Simulation summary

At the PBEsol + Landauer transport level, boron at the Σ11 [1-10](332) symmetrical tilt grain boundary in body-centered cubic molybdenum (interstitial impurity, 1.07 impurity atoms per nm²) (remark: the same calculation in r2SCAN missed its lab check on pure metals' clean boundaries; may not be converged) shows a RA_doped − RA_clean of -0.032 fΩ m², an area-normalized resistance of 0.853 fΩ m², a 1 − T̄ (T̄ = mean electron transmission probability) of 51.6 % and a ballistic Landauer conductance per unit area of 0.6042 ×10¹⁵ S/m².
According to PBEsol + Landauer transport, tantalum at a Σ5 (001) twist grain boundary in face-centered cubic rhodium (occupying Rh lattice sites, 1.38 solutes per nm²) (remark: the same calculation in r2SCAN missed its lab check on pure metals' clean boundaries; may not be converged) has a RA_doped − RA_clean of 0.046 fΩ m², an area-normalized resistance of 0.467 fΩ m², a 1 − T̄ (T̄ = mean electron transmission probability) of 52.5 % and a ballistic Landauer conductance per unit area of 1.124 ×10¹⁵ S/m².
At the PBEsol + Landauer transport level, the hcp Ru (20-21)[1-210] symmetrical tilt grain boundary containing Cu (occupying Ru lattice sites, 1.39 solutes per nm²) (remark: the same calculation in r2SCAN missed its lab check on pure metals' clean boundaries; may not be converged) shows a RA_doped − RA_clean of 0.068 fΩ m², an area-normalized resistance of 0.540 fΩ m², a 1 − T̄ (T̄ = mean electron transmission probability) of 44.6 % and a ballistic Landauer conductance per unit area of 0.8272 ×10¹⁵ S/m².
At the LAK + Landauer transport level, magnesium at the Σ5 [001](210) symmetrical tilt grain boundary in fcc iridium (occupying Ir lattice sites, 1.21 solutes per nm²) (remark: the same calculation in r2SCAN missed its lab check on pure metals' clean boundaries; may not be converged) shows a RA_doped − RA_clean of 0.082 fΩ m², an area-normalized resistance of 0.566 fΩ m², a 1 − T̄ (T̄ = mean electron transmission probability) of 53.4 % and a ballistic Landauer conductance per unit area of 0.9420 ×10¹⁵ S/m².
At the LAK + Landauer transport level, NiAl (CsCl prototype) with Al replaced by Ni at the Σ5 [001](310) STGB (areal solute density 3.86 atoms/nm²) (remark: the same calculation in r2SCAN missed its lab check on pure metals' clean boundaries; may not be converged) shows a RA_doped − RA_clean of 0.006 fΩ m², an area-normalized resistance of 0.601 fΩ m², a 1 − T̄ (T̄ = mean electron transmission probability) of 37.5 % and a ballistic Landauer conductance per unit area of 0.6239 ×10¹⁵ S/m².
At the r²SCAN + Landauer transport level, F at the Σ11 (113)[1-10] symmetric tilt grain boundary in fcc Cu (substituting for Cu, 3.14 solute atoms per nm²) (remark: this method missed its lab check on pure metals' clean boundaries; may not be converged) shows a RA_doped − RA_clean of 0.312 fΩ m², an area-normalized resistance of 0.377 fΩ m², a 1 − T̄ (T̄ = mean electron transmission probability) of 30.0 % and a ballistic Landauer conductance per unit area of 0.7942 ×10¹⁵ S/m².
According to LAK + Landauer transport, RuAl (CsCl prototype) with Al replaced by Mg at the Σ5 [001](310) STGB (areal solute density 3.55 atoms/nm²) (remark: the same calculation in r2SCAN missed its lab check on pure metals' clean boundaries; may not be converged) has a RA_doped − RA_clean of 0.1 fΩ m², an area-normalized resistance of 2.67 fΩ m², a 1 − T̄ (T̄ = mean electron transmission probability) of 77.7 % and a ballistic Landauer conductance per unit area of 0.2905 ×10¹⁵ S/m².